DFT results

## H-terminated Si0.5Ge0.5(100)-(2×1) (one H per dimer atom) after addition of 1.6 HCl per nm², recoil ejection of Cl from the surface, one trajectory with 4.934 eV imparted along the outward normal to the topmost atom, Cl, held to the surface by 1 Cl-Si bond, 1.22 nm² surface cell at 0 K
r2SCAN molecular dynamics results
upward displacement of the Cl atom at 10.24 fs: 0.51 Å
upward displacement of the Cl atom at 22.65 fs: 1.04 Å
upward displacement of the Cl atom at 38.05 fs: 1.57 Å
upward displacement of the Cl atom at 55.65 fs: 2.04 Å
upward displacement of the Cl atom at 77.65 fs: 2.51 Å

## gas-phase dissociative electron attachment e⁻ + InMe2(O2CH) → InMe2⁻ + O2CH
CCSD(T)//ωB97X-D3(BJ) results
remark: not checked against measurements
thermochemical threshold at 0 K: 3.53 eV

## Mo (110), bare, reaction [CH3O3S]* + Mo(CO)6 → [CH3O3S]Mo(CO)5* + CO at a full inhibitor layer of methanesulfonic acid (bound by MeSO3H → CH3SO3* + ½ H2; 5.9 per nm²), 1.54 nm² slab cell, gas phase at 10 Pa
transition-state theory on optB88-vdW//r2SCAN+rVV10 results
remark: not checked against measurements; with estimated vibrations
log10 of net reaction events per site per second at 150 °C, disregarding competing reactions: -12.2
log10 of net reaction events per site per second at 250 °C, disregarding competing reactions: -10.5
log10 of net reaction events per site per second at 350 °C, disregarding competing reactions: -9.4

## beta-Si3N4, P_N defect, charge -1, spin 1/2, on the N site with 3 Si at a mean 1.74 Å, about C1 symmetry, nucleus: Si with 4 N at 1.72 to 1.80 Å and 1 Si at 2.45 Å, 2.45 Å from the atom with the most spin
HSE06 results
remark: this charge is never the stable one
net spin within the atom's Voronoi cell: 0.181 electrons
s-projected spin magnetization within the atom's PAW sphere: 0.005 electrons
integrated p spin density inside the atomic PAW sphere: 0.042 electrons
integrated d spin density inside the atomic PAW sphere: 0.035 electrons

## a regular Si-Si bond near the interface of SiO2 on Si0.75Ge0.25(001) strained to Si, 1.6 Å into the Si0.75Ge0.25 from interface 1, total charge 0, reaction: Si-Si + NH3 → Si-NH2 + H-Si
RPBE + transition-state theory with a kT/h prefactor results
remark: one path at one site in one model; the start differs between HSE06 and r2SCAN; not checked against measurements
order of magnitude, log10(k/s⁻¹), of the forward rate with zero-point vibrational energy correction at 125 °C: -15.2
order of magnitude, log10(k/s⁻¹), of the forward rate with zero-point vibrational energy correction at 400 °C: -3.5

## dissociative electron attachment to gas-phase CoO(OH)2 yielding Co(OH)2⁻ + O
ωB97M-V//ωB97X-D3(BJ) results
remark: not checked against measurements; unsure, as CCSD(T) disagrees
thermochemical threshold at 0 K: 0.64 eV

## InAs, H_As defect, best-case growth conditions for incorporation, μ_H = -0.71 eV and μ_As = -0.72 eV with the elemental standard states as zero
r2SCAN+rVV10 with HSE06 band edges results
remark: a lower state may be missing; not checked against measurements
formation energy E_f of the defect with charge +2 for a Fermi level at the top of the valence band: 2.01 eV
formation energy with the Fermi level at midgap: 2.44 eV

## WC in P-6m2, O trapped at a vacancy of C, O next to 6 W and 8 C
r2SCAN results
remark: not checked against measurements
binding energy E_b between the vacancy and the O interstitial (zero-point vibrations omitted, positive if binding is favourable): 6.69 eV
vacancy trapping energy of interstitial oxygen with zero-point correction (positive when trapping is favorable): 6.74 eV

## polar orthorhombic Hf0.5Zr0.5O2 whose cation sites are 12.5% Al and 6.25% Ce, with 3.12% of the O sites vacant to compensate, σ = 0, single SQS configuration, Hf13Zr13Al4Ce2O62
r2SCAN+rVV10 results
remark: not checked against measurements
a-axis lattice constant: 5.249 Å
b-axis lattice parameter: 4.996 Å
lattice parameter c: 5.073 Å

## neutral Li atom interacting with a neutral K atom in vacuum, lowest electronic state found, classical scattering, repulsive part of the potential, vs. center-of-mass energy
scalar-relativistic r2SCAN results
remark: not checked against measurements
cross section for momentum transfer at an energy of 100 eV: 1.74 Å²
cross section for momentum transfer at an energy of 300 eV: 0.760 Å²
cross section for momentum transfer at an energy of 1000 eV: 0.283 Å²
cross section for momentum transfer at an energy of 3000 eV: 0.0919 Å²

## amorphous SiO2 (4.1 OH per nm²) that has undergone O-H* + MoOCl4 → O-MoOCl3* + HCl, H2 adsorbed, 1.45 nm² surface unit cell
transition-state theory on ωB97M-V//r2SCAN+rVV10 results
remark: not checked against measurements; one patch of a glass that a learned potential made; the slab has a lower form
log10 k_des (k_des in s⁻¹) for desorption of the intact molecule at 150 °C: 12.0
log10 k_des (k_des in s⁻¹) for desorption of the intact molecule at 250 °C: 11.9
log10 k_des (k_des in s⁻¹) for desorption of the intact molecule at 350 °C: 11.8
log10 k_des (k_des in s⁻¹) for desorption of the intact molecule at 450 °C: 11.7

## GaPt in P2_13, crystal structure from r2SCAN
LAK + Boltzmann transport with a constant mean free path results
remark: not checked against measurements
transverse Lorentz-force magnetoresistance Δρ/ρ (mean over three axes, B × MFP = 100 T nm): 1.8 %
transverse Lorentz-force magnetoresistance Δρ/ρ (mean over three axes, B × MFP = 1000 T nm): 79 %
orbital Δρ/ρ (B ∥ I, three-axis average, Bℓ = 100 T nm): 0.37 %
orbital Δρ/ρ (B ∥ I, three-axis average, Bℓ = 1000 T nm): 9.5 %

## amorphous oxide with a metal composition of In:Ga:Zn = 1:3:2, O atom (bonded to 1 In and 3 Zn; 3.44 Å from the defect) at interstitial H (charge -1; as H on metal; nearest metals Ga at 1.6 Å, Zn at 2.0 Å, Ga at 2.6 Å, Ga at 2.9 Å and Ga at 3.0 Å)
r2SCAN results
remark: not checked against measurements; a learned potential made the glass; usually not the lowest form at this charge; without the cell's charged background, about 0.2 eV higher per unit of positive charge; with the core hole its sign may differ
O 1s BE shift (initial state only) vs. mean O BE of the defect-free film: -0.55 eV
initial-state chemical shift of the O 1s XPS binding energy from the same atom's defect-free value: 0.17 eV

## baddeleyite-type HfO2, (Al_Hf + H_i) complex, net spin moment: 1 μB for charge +1, 0 μB for charge 0
HSE06 results
remark: the same atoms are lower as another defect; the host itself traps this carrier about as well
(+/0) charge transition level above the VBM: 0.49 eV
(+/0) charge transition level below the CBM: 5.23 eV

## pseudomorphic Ir overlayer on Al(110)
rev-vdW-DF2 results
remark: the same calculation in r2SCAN+rVV10 missed its lab check on wetting; the first layer mixes with or tears the substrate; includes a change of the substrate itself
ΔE per atom for adding monolayer 1 from unstrained bulk metal (< 0 for wetting): -1.62 eV
difference in surface energy between the 1 ML-covered and clean substrate, film atoms referenced to the bulk metal: -2.24 J m-2
binding energy per atom of the first monolayer relative to free atoms (positive = bound): 9.33 eV

## Σ7 (111) twist grain boundary in diamond-cubic Ge
r2SCAN results
remark: not checked against measurements; may depend on the cell's size
work of decohesion to relaxed, pristine free surfaces: 2.08 J m-2

## amorphous Al2O3 with 7.2 OH per nm², reaction PH3 → PH2* + H* (with the H going to the surface's O), 1.11 nm² cell
HSE06-D3(BJ)//r2SCAN+rVV10 results
remark: r2SCAN+rVV10 missed its lab check on barriers; includes a surface proton's move; one patch of a glass that a learned potential made; other bonds change too; the slab has a lower form
activation energy E_a referenced to the adsorbed state: 1.35 eV

## the aqueous cleavage of the Ge-O bond of Ge(OH)3-OGeH3 (a cluster model of GeO2) by H2O2 (keeping its O-O bond), 3 further explicit waters, etchant at 1 mol/L, associative path
r2SCAN-D4/SMD//B3LYP-D4 results
remark: this method missed its lab check
G_rel of the product complex (25 °C, reference: infinitely separated reactants): 27.4 kJ mol⁻¹

## polar o-ZrO2 co-doped on the cation sublattice with Gd (12.5%) and Nb (12.5%), σ = 0, single SQS configuration, Zr24Gd4Nb4O64
LDA results
remark: not checked against measurements
tr(ε_∞)/3: 5.62

## Si, Mg_Si defect, net spin moment: 2 μB for charge 0, 1 μB for charge -1
HSE06 + one-dimensional multiphonon theory results
remark: the spin is unsure; the carrier changes its orbital on the way; from an extrapolated curve; other routes probably dominate; such values missed their lab check badly, and real capture can be far faster
hole-capture cross section of the -1 charge state at 300 K, direct multiphonon process: 4.9e-17 cm²
hole-capture cross section of the -1 charge state at 150 K, direct multiphonon process: 9e-18 cm²
hole-capture cross section of the -1 charge state at 450 K, direct multiphonon process: 1.9e-16 cm²
direct multiphonon hole capture coefficient at 300 K for the defect in charge state -1: 7.6e-10 cm³/s
local Arrhenius activation energy of the cross-section for capturing a hole at charge -1, near 300 K: 0.08 eV

## gas-phase dissociative ionization e⁻ + mmp → Me2CO⁺ + CH2OMe + 2 e⁻, parent molecule: 1-methoxy-2-methyl-2-propoxyl radical
ωB97M-V//ωB97X-D3(BJ) results
remark: not checked against measurements
thermochemical threshold at 0 K: 9.51 eV

## atomic H adsorbed on Ru(0001) precovered with 13.8 H per nm², 1.02 nm² cell
rev-vdW-DF2 results
remark: this method missed its lab check on clean surfaces
formation energy E_f with respect to gaseous H2: -0.50 eV
change in adsorption energy relative to the clean surface (positive = weaker binding): 0.12 eV

## gaseous Ir(O2CH)2⁺, cation of: bis(formato)iridium
ωB97M-V//ωB97X-D3(BJ) results
multiplicity of the most stable spin state: 3

## dissociative attachment process e + WF3Cl2 → Cl⁻ + WF3Cl in the gas phase
ωB97M-V//ωB97X-D3(BJ) results
remark: not checked against measurements; a ground state's spin is unsure
thermochemical threshold at 0 K: -0.28 eV

## TaSi2 in P6222, slip by 1/3[11-20] on (0001), between atomic planes 2.19 Å apart
PBEsol on r2SCAN geometries results
remark: not checked against measurements
γ_us (normal relaxation only): 2137 mJ/m²

## gas-phase oxidative addition of H2 to IrH(CO)3 to form IrH3(CO)3
ωB97X-D3(BJ) results
reaction entropy change ΔS at 298 K and a pressure of 1 bar: -132.5 J/(mol K)
change in zero-point energy on reaction: 20.9 kJ mol⁻¹

## amorphous oxide with a metal composition of In:Ga:Zn = 2:2:1, O atom (bonded to 1 In, 1 Ga and 1 Zn; 3.36 Å from the defect) at interstitial H (charge +1; as a hydroxyl; nearest metals In at 2.6 Å, Ga at 2.6 Å, In at 2.7 Å, Ga at 2.7 Å and Ga at 3.0 Å)
HSE06 on r2SCAN geometries results
remark: such values missed their lab check; a learned potential made the glass
C_Q (e²qQ/h) of ¹⁷O: -3.65 MHz

## aqueous conversion of [Hg(C2O4)(H2O)3] (distorted square pyramidal, singlet, ligand bound by 2 carboxyl O) to [Hg(C2HO4)(OH)(H2O)] (T-shaped, singlet, ligand bound by 1 carboxyl O, protonated at carboxyl O), balanced by liquid water; ligand, in any protonation state: oxalate
LC-ωPBE-D3(BJ)/SMD//B3LYP-D4 with no outer waters results
remark: not checked against measurements
standard Gibbs free energy change at 25 °C: -5.6 kJ mol⁻¹

## AlNb3 in Pm-3n, off-center substitutional Cl at the Nb site
RPBE + defect scattering theory results
remark: not checked against measurements; the lattice has imaginary phonons in one or more functionals; may not be converged with the cell's size; may depend on the cell's size
specific residual resistivity (dilute limit): 44.9 μΩ cm per at.%

## gas-phase ion-pair formation e⁻ + Bi(OMe)2 → Bi(OMe)⁻ + OCH3⁺ (rearranged) + e⁻
B2GP-PLYP-D3(BJ)//ωB97X-D3(BJ) results
remark: not checked against measurements
thermochemical threshold at 0 K: 8.20 eV

## a-In-Ga-O (cation ratio In:Ga = 2:1), Ga atom (bonded to 4 O; 2.62 Å from the defect) at interstitial H (charge +1; as a hydroxyl; nearest metals In at 2.5 Å, In at 2.6 Å, Ga at 2.6 Å, In at 2.6 Å and In at 2.7 Å)
r2SCAN results
remark: such values missed their lab check; a learned potential made the glass
⁷¹Ga quadrupole coupling C_Q (eQV_zz/h): 37.4 MHz
asymmetry parameter of the nuclear quadrupole interaction: 0.26

## interstitial F at the coincidence interface of B20 CoSi(001) with Ta-terminated WC-type TaN(0001), one solute atom per 1.54 nm², matched at 8:21 surface cells, rotated by 0°, TaN strained by -0.5% and -1.5%
PBEsol results
remark: the same calculation in r2SCAN missed its lab check; an idealized interface, with no sites tried inside the TaN; the interface was relaxed in a higher electronic state; the conductor would break within itself first
change in ideal work of separation per segregant atom, Rice-Wang thermodynamic model, segregant on the TaN fracture surface (negative if embrittling): -3.38 eV